Simulation summary

Compound	Space group	System	Theory	Remark	Result
(010)-oriented ZrTiSi2 surface	Pmn21	t_film = 6.8 Å	GGA-PBEsol	-	N(E) within ~0.2 eV of EF 0.585 states/eV per atom
Sr6PbSnO2	P4/mmm	-	GGA-PBE	doubtful: it includes the strain energy of another functional's geometry	heat of formation -1.43 eV atom⁻¹
SnGe3Si2N8	Imm2	neutral tin antisite on the silicon site, 28-atom simulation cell, with respect to the elemental phases	GGA-PBE	-	defect formation enthalpy ΔHf 4.10 eV
Na3PN2O6	Imm2	(010) surface, 10.5 Å film	r²SCAN	-	average nearest-neighbor distance 1.602 Å; separation of the film's two opposite outermost atomic planes 8.760 Å; shortest interatomic distance 1.266 Å
C40 VSi2	P6422	(0001) surface, 10.6 Å film	GGA-PBE	-	magnetic moment 0.20 Bohr magnetons per atom
Al2TaNbO8	Cm	-	GGA-PBEsol	-	heat of formation -2.95 eV atom⁻¹
Lu2O3	-	(0001) film, ≈12-Å-thick layer	GGA-PBE	-	electron affinity χ 2.76 eV
ScGaAlN3	I4mm	(110) surface, 6.5 Å film	GGA-PBE	doubtful: it includes the strain energy of another functional's geometry	surface formation energy 0.86 J/m²
Bi2Sb2SeSTe4	Cm	-	GGA-PBE	doubtful: it includes the strain energy of another functional's geometry	heat of formation -0.22 eV atom⁻¹
Th2Zn	I4/mcm	-	TPSS	doubtful: it includes the strain energy of another functional's geometry	heat of formation -0.16 eV atom⁻¹
MgZnO2	C2/m	neutral zinc monovacancy, 48-atom supercell	DFT-LDA	doubtful: the moment doesn't fit the electron count, so bands are partly filled on this k-mesh	net magnetic moment of the simulation cell (spin only) 0.657 μ_B; maximum site-projected spin moment 0.074 μ_B
HfSSe	P2/m	sheet, 3-layer-thick film	rev-vdW-DF2	-	electron band mass 0.33 m0
(110)-oriented LiSi2N3 surface	Cmc21	t_film = 13.8 Å	HSE06@PBE	-	electron affinity χ 1.41 eV
(100)-oriented tetragonal ZrOS surface	-	t_film = 5.4 Å	SevenNet-0+D3(BJ) (machine-learned potential)	-	surface formation energy 1.46 J/m²
(010)-oriented SnGeO4 surface	Cmmm	t_film = 13.3 Å	GGA-PBE	-	surface formation energy 0.93 J/m²
(111)-oriented vacancy-ordered double perovskite Rb2SnBr6 surface	Fm-3m	t_film = 18.4 Å	GGA-PBEsol	-	electron affinity χ 4.99 eV
(11-20)-oriented InAlPSb surface	R3m	t_film = 6.5 Å	PBE+D3(BJ)	-	electron affinity χ 4.62 eV
Si5C	P-6m2	-	rev-vdW-DF2	-	N(E) within ~0.4 eV of EF 0.135 states/eV per atom
(010)-oriented BaAsBr surface	Cc	t_film = 4.9 Å	DFT-LDA	doubtful: the cells may differ in a second way, such as a distortion that only some of them made, so their differences needn't come from the stated change	vacuum work function 4.66 eV
(11-20)-oriented Pb3SSeTe surface	P3m1	t_film = 8.9 Å	GGA-PBE	-	average nearest-neighbor distance 2.858 Å; separation of the film's two opposite outermost atomic planes 7.193 Å; shortest interatomic distance 2.751 Å
MnRu3	P63/mmc	neutral ruthenium antisite on the manganese site, 24-atom supercell	DFT-LDA	doubtful	net magnetic moment of the simulation cell (spin only) 0.004 μ_B; maximum site-projected spin moment 0.004 μ_B
In2GaSb2As	Cm	-	r²SCAN	doubtful: it includes the strain energy of another functional's geometry	heat of formation -0.27 eV atom⁻¹
CsRbSnIBr5	Imm2	-	GGA-PBEsol	-	volume per atom 35.9 Å³/atom
(11-20)-oriented HfOTe surface	P3m1	t_film = 8.8 Å	optB88-vdW	-	ionisation energy 5.62 eV